Computed values

When CeCl2F6 (I-42m) is calculated with r²SCAN+rVV10, the electric field gradient V$_{zz}$ at the Cl site is 77.03 10²¹ V/m², the EFG asymmetry parameter η at Cl is 0.04, the NQR frequency ν(³⁵Cl) is 76.10 MHz and the ³⁵Cl nuclear quadrupole coupling constant is 152.17 MHz.

When diselenium dichloride (Se$_2$Cl$_2$) (P2/c) is calculated with r²SCAN+D4, the electric field gradient V$_{zz}$ at the Cl site is 34.57 10²¹ V/m², the EFG asymmetry parameter η at Cl is 0.12, the NQR frequency ν(³⁵Cl) is 34.23 MHz and the ³⁵Cl nuclear quadrupole coupling constant is 68.29 MHz.

We ran r²SCAN+D4 on RhTeCl (C2/m) and found that its electric field gradient V$_{zz}$ at the Cl site is 4.17 10²¹ V/m², its EFG asymmetry parameter η at Cl is 0.61, its NQR frequency ν(³⁵Cl) is 4.37 MHz and its ³⁵Cl nuclear quadrupole coupling constant is 8.24 MHz.

We ran r²SCAN+D4 on titanium azide trichloride (Ti(N$_3$)Cl$_3$) (P$\bar{1}$) and found that its electric field gradient V$_{zz}$ at the Cl site is -6.83 10²¹ V/m², its EFG asymmetry parameter η at Cl is 0.93, its NQR frequency ν(³⁵Cl) is 7.67 MHz and its ³⁵Cl nuclear quadrupole coupling constant is 13.50 MHz.

We ran r²SCAN+D4 on GaSeBr4Cl3 (R3m) and found that its electric field gradient V$_{zz}$ at the Cl site is 35.80 10²¹ V/m², its EFG asymmetry parameter η at Cl is 0.00, its NQR frequency ν(³⁵Cl) is 35.36 MHz and its ³⁵Cl nuclear quadrupole coupling constant is 70.72 MHz.

When hydrogen chloride phase III is calculated with r²SCAN+rVV10, the electric field gradient V$_{zz}$ at the Cl site is 27.92 10²¹ V/m², the EFG asymmetry parameter η at Cl is 0.19, the NQR frequency ν(³⁵Cl) is 27.73 MHz and the ³⁵Cl nuclear quadrupole coupling constant is 55.15 MHz.

When ditellurium chloride (Te$_2$Cl) (C2/m) is calculated with r²SCAN+D4, the electric field gradient V$_{zz}$ at the Cl site is -7.97 10²¹ V/m², the EFG asymmetry parameter η at Cl is 0.35, the NQR frequency ν(³⁵Cl) is 8.03 MHz and the ³⁵Cl nuclear quadrupole coupling constant is 15.75 MHz.

We ran r2SCAN meta-GGA on hexachloroethane (C$_2$Cl$_6$) (R$\bar{3}$) and found that its electric field gradient V$_{zz}$ at the Cl site is 41.08 10²¹ V/m², its EFG asymmetry parameter η at Cl is 0.01, its NQR frequency ν(³⁵Cl) is 40.58 MHz and its ³⁵Cl nuclear quadrupole coupling constant is 81.16 MHz.

We ran r²SCAN+D4 on TeCl$_2$F$_2$ (C2/c) and found that its electric field gradient V$_{zz}$ at the Cl site is 29.16 10²¹ V/m², its EFG asymmetry parameter η at Cl is 0.16, its NQR frequency ν(³⁵Cl) is 28.92 MHz and its ³⁵Cl nuclear quadrupole coupling constant is 57.61 MHz.

We ran r2SCAN meta-GGA on tin tetrachloride (SnCl$_4$) (P$\bar{4}$3m) and found that its electric field gradient V$_{zz}$ at the Cl site is 25.54 10²¹ V/m², its EFG asymmetry parameter η at Cl is 0.00, its NQR frequency ν(³⁵Cl) is 25.23 MHz and its ³⁵Cl nuclear quadrupole coupling constant is 50.46 MHz.

When P$_3$N$_3$Cl$_6$ (R32) is calculated with r²SCAN+D4, the electric field gradient V$_{zz}$ at the Cl site is 28.86 10²¹ V/m², the EFG asymmetry parameter η at Cl is 0.00, the NQR frequency ν(³⁵Cl) is 28.51 MHz and the ³⁵Cl nuclear quadrupole coupling constant is 57.02 MHz.

We ran r2SCAN meta-GGA on IBr$_5$Cl$_4$ (I4) and found that its electric field gradient V$_{zz}$ at the Cl site is 50.28 10²¹ V/m², its EFG asymmetry parameter η at Cl is 0.04, its NQR frequency ν(³⁵Cl) is 49.67 MHz and its ³⁵Cl nuclear quadrupole coupling constant is 99.32 MHz.

We ran r²SCAN+D4 on (NO$_2$)ClF$_4$ (C2/m) and found that its electric field gradient V$_{zz}$ at the Cl site is -75.98 10²¹ V/m², its EFG asymmetry parameter η at Cl is 0.00, its NQR frequency ν(³⁵Cl) is 75.05 MHz and its ³⁵Cl nuclear quadrupole coupling constant is 150.10 MHz.